First-principles data

Crystal & Symmetry & System & Functional & Result \\
\hline
Ge2CuS3 & P-3m1 & - & PET-OMAD-S (machine-learned potential) & formation energy -0.25 eV/atom \\
Al2Ga2S5Se & C2 & -1.5% biaxial strain in the (001) plane & DFT-PBEsol & electron effective mass 0.42 m_e \\